LiGe₂N₃ (space group Cmc2₁, orthorhombic); AMSET (on r2SCAN's bands); mobility of electrons in the photodiode: 516.6 cm²/(V s); mobility of holes in the photodiode: 16.8 cm²/(V s)
SrCeO3 (space group Pnma); AMSET (on r2SCAN's bands); mobility of electrons in the photodiode: 0.3 cm²/(V s); mobility of holes in the photodiode: 4.4 cm²/(V s)
Dy₂Se₃ (space group Pnma, orthorhombic); AMSET (on r2SCAN's bands); mobility of electrons in the photodiode: 61.7 cm²/(V s); mobility of holes in the photodiode: 29.8 cm²/(V s)
CsBeSbSe3 (space group P21/c), wavelength: 940, thickness: 600, diameter: 5, bias: 1.2, gap: HSE06, bands: hse06; AMSET (on HSE06's bands); mobility of electrons in the photodiode: 8.0 cm²/(V s); mobility of holes in the photodiode: 0.8 cm²/(V s)
Y₄Ba₃O₉ (space group R3, rhombohedral), wavelength: 355, thickness: 2000, diameter: 50, bias: 3, gap: HSE06, bands: semilocal; AMSET (on r2SCAN's bands); mobility of electrons in the photodiode: 22.2 cm²/(V s); mobility of holes in the photodiode: 2.2 cm²/(V s)
ordered Hf₀.₂₅Zr₀.₇₅O₂ (space group P1̄, triclinic), wavelength: 193, thickness: 1000, diameter: 30, bias: 2, gap: HSE06, bands: semilocal; AMSET (on r2SCAN's bands); mobility of electrons in the photodiode: 21.8 cm²/(V s); mobility of holes in the photodiode: 12.1 cm²/(V s)
Cu₂CaO₄ (space group I4₁/a, tetragonal); AMSET (on r2SCAN+U's bands); mobility of electrons in the photodiode: 20.5 cm²/(V s); mobility of holes in the photodiode: 4.3 cm²/(V s)
SrAl2O4 (space group P21); AMSET (on r2SCAN's bands); mobility of electrons in the photodiode: 21.7 cm²/(V s); mobility of holes in the photodiode: 0.5 cm²/(V s)
ilmenite SnCdO₃ (space group R3̄, rhombohedral), wavelength: 405, thickness: 400, diameter: 20, bias: 0.8, gap: HSE06, bands: semilocal, shift: 0.08; AMSET (on r2SCAN's bands) (remark: with an input set by hand); mobility of electrons in the photodiode: 244.8 cm²/(V s); mobility of holes in the photodiode: 4.8 cm²/(V s)
monoclinic SnLi₂O₃; AMSET (on r2SCAN's bands); mobility of electrons in the photodiode: 59.4 cm²/(V s); mobility of holes in the photodiode: 4.2 cm²/(V s)
RhBiS (space group P2₁3, cubic); AMSET (on HSE06's bands); mobility of electrons in the photodiode: 59.3 cm²/(V s); mobility of holes in the photodiode: 339.4 cm²/(V s)
Sn₂Tm₂O₇ (space group Fd3̄m, cubic); AMSET (on r2SCAN's bands); mobility of electrons in the photodiode: 62.1 cm²/(V s); mobility of holes in the photodiode: 5.3 cm²/(V s)
GaLaSe₂ (space group Pm, monoclinic); AMSET (on r2SCAN's bands); mobility of electrons in the photodiode: 51.0 cm²/(V s); mobility of holes in the photodiode: 81.7 cm²/(V s)
Cd2Sn3O8 (space group C2/m), wavelength: 332, thickness: 2000, diameter: 80, bias: 5, gap: HSE06, bands: semilocal; AMSET (on r2SCAN's bands); mobility of electrons in the photodiode: 161.8 cm²/(V s); mobility of holes in the photodiode: 5.4 cm²/(V s)
InGeTe₃ (space group P3̄1m, trigonal); AMSET (on HSE06's bands); mobility of electrons in the photodiode: 92.6 cm²/(V s); mobility of holes in the photodiode: 223.4 cm²/(V s)
BaSrMgTeO6 (space group F-43m); AMSET (on r2SCAN's bands); mobility of electrons in the photodiode: 47.0 cm²/(V s); mobility of holes in the photodiode: 3.4 cm²/(V s)
Ge₄SiSe₆ (space group Cc, monoclinic), wavelength: 430, thickness: 500, diameter: 20, bias: 1.2, gap: HSE06, bands: hse06; AMSET (on HSE06's bands); mobility of electrons in the photodiode: 10.9 cm²/(V s); mobility of holes in the photodiode: 11.8 cm²/(V s)